Simulation summary

Compound; Symmetry; Method; Sommerfeld constant γ [mJ/(mol K²)]
NaCuH3; Pm-3m; PBEsol with the coupling to phonons; 1.90